First-principles data

We ran Meep, on r2SCAN+rVV10 on HfRu2Ir2Ga3 (P-4m2, #115) and found that its image contrast of the mask's dense lines is 96.0 % and its two-pitch best-focus delta of the mask is 4.8 nm.
We ran r²SCAN on Y3Cu2O6 (I4/mmm) and found that its minimum ħω_p over polarizations is 0.01 eV, its ratio of the second-largest to the largest principal plasma energy is 1, its solar-weighted absorptance of a planar surface is 68 %, its daylight transmittance at a film thickness of 10 nm is 94 %, its −Re(ε)/Im(ε) at a wavelength of 633 nm is 0.00 and its reflectance at 633 nm is 7 %.
We ran r²SCAN on a (1 0 0)-oriented ZnAlP2N5 surface (Cm, #8) (remark: may be polar) and found that its surface energy γ is 2.1 J/m².
When a (1 1 0)-oriented ZnGeN2 surface (I-42d, #122) is calculated with r2SCAN+rVV10, the IP is 6.1 eV.
When Bi4Sc2In6Ga4O21 (Cm) is calculated with r²SCAN, the bulk modulus is 129 GPa.
When LiSiB6 (Cmce) is calculated with r2SCAN+rVV10 with the gap of HSE06, with independent particles, the largest principal value of the long-wavelength refractive index n∞ is 2.80 and the single-oscillator energy E0 is 6.1 eV.
When the (311) surface of AgS (F-43m) is calculated with r²SCAN, the surface energy γ is 0.0 J/m².
When Tl2ReTcSe4 (R-3, #148) is calculated with r2SCAN+rVV10, the net magnetic moment μ is 0.0 μB per atom.
When a (0001)-oriented AlB2 surface (P6/mmm, #191) is calculated with r²SCAN, the work function Φ is 4.8 eV.
We ran r²SCAN on GdRu2Sb (Fm-3m) and found that its E_form is -0.4 eV/atom.
When NaCdSb (Pnma, #62) is calculated with r²SCAN, the volumetric mass density is 5.29 g cm⁻³, the formation energy with respect to competing phases is 7 meV per atom and the cohesive energy of the solid is 2.01 eV/atom.
We ran r²SCAN on Ni2MnS3 (P63/mmc, #194) and found that its volumetric mass density is 4.95 g cm⁻³, its formation energy with respect to competing phases is 28 meV per atom and its cohesive energy of the solid is 4.24 eV/atom.
When Mg3Te2I2 (Pmn21, #31) is calculated with r2SCAN+rVV10 (remark: without LO-TO splitting), the ω_max(Γ) is 323 cm^-1.
We ran r²SCAN on a (11-23)-oriented YBeB surface (P-6m2, #187) and found that its work function Φ is 2.6 eV.
We ran r²SCAN on MnFeB6 (P-6m2, #187) and found that its volumetric mass density is 4.94 g cm⁻³, its formation energy with respect to competing phases is 106 meV per atom, its cohesive energy of the solid is 5.74 eV/atom and its total density of states (TDOS) at EF is 0.31 per eV per atom.
When bixbyite La2O3 (temperature: 300) is calculated with HSE, the component of the lattice thermal conductivity tensor along c at 300 K (DFT-HSE06, BTE) is 6.43 W/(m·K).